compound	space group	system	functional	remark	result
ZnTe	P6<sub>4</sub>22, #181	+1.2% biaxial strain parallel to (11-20)	DFT-LDA	-	lowest optical phonon at the zone centre (negative if imaginary) 46.82 cm⁻¹
MgAgBi	P6<sub>3</sub>mc, #186	-	mBEEF	-	energy of formation -0.2 eV per atom
1T-Gd<sub>2</sub>CCl<sub>2</sub>	-	-	r2SCAN+SOC	-	largest spin moment on one atom 6.752 μB; largest orbital moment on one atom, in size 0.006 μB
As<sub>2</sub>O<sub>2</sub>Se	I4/mmm, #139	-	MACE-MPA-0 (machine-learned potential)	without LO-TO splitting	top optical phonon 472 cm⁻¹
rhombohedral AgSbTe<sub>2</sub>	-	-	r2SCAN meta-GGA	-	density of states within about 0.2 eV of the Fermi level 0.202 states/eV per atom; mean Fermi velocity 6.027 10⁵ m/s
BaMgS2O8	R-3	+2.4% biaxial strain in the (10-10) plane	HSE06 hybrid DFT	-	calculated smallest direct gap 7.983 eV
Ti<sub>2</sub>PdAl<sub>8</sub>	P4/mmm, #123	-	SevenNet-0 (machine-learned potential)	-	shear modulus (Hill average) 22.06 GPa; Young's modulus (Hill average) 61.75 GPa; elastic constant C11 135.9 GPa; elastic constant C12 74.12 GPa; elastic constant C13 93.55 GPa; elastic constant C33 128.6 GPa
CdSb<sub>2</sub>PbO<sub>6</sub>	R3, #146	-	r2SCAN meta-GGA	-	density 6.591 g/cm³; mean distance to the nearest neighbour 2.035 Å; lattice constant a 6.056 Å; lattice constant c 15.69 Å; mean distance from the Sb site to its 6 nearest neighbours 2.512 Å
CsAuO<sub>2</sub>	C2/m, #12	-	r2SCAN meta-GGA	-	volume 21 Å³ per atom
ordered Ba<sub>0.5</sub>Ca<sub>0.5</sub>	Fd-3m, #227	fixed BaSr cell	HISS+SOC	-	density of states within about 0.2 eV of the Fermi level 1.321 states/eV per atom
HgGa4P4Te	R3m	-2.4% biaxial strain in the (0001) plane	DFT-LDA	-	density of states within about 0.2 eV of the Fermi level 0.141 states/eV per atom; energy relative to the unstrained cell 11.33 meV/atom; mean in-plane stress, positive in tension -3.393 GPa
WNb<sub>3</sub>Si<sub>3</sub>Ge	Pm, #6	-	GGA-PBEsol	-	resistivity at 300 K 30 μΩ cm
Li2O	Pnma	+1% uniaxial strain along [010], other dimensions held	r2SCAN meta-GGA	-	mean distance to the nearest neighbour 1.939 Å; shortest distance from O to its first shell of neighbours 1.934 Å; longest distance from O to its first shell of neighbours 2.079 Å
YbWO<sub>4</sub>	Cmmm, #65	-	GGA-PBEsol	doubtful; without LO-TO splitting	top optical phonon 776 cm⁻¹
Mg4Bi	P-3m1	-	PET-OMat-S (machine-learned potential)	-	volume 25 Å³ per atom
CaCu<sub>2</sub>Sn	R-3m, #166	fixed CaPd<sub>2</sub>Sn cell	HSE06 hybrid DFT	-	density of states within about 0.2 eV of the Fermi level 0.161 states/eV per atom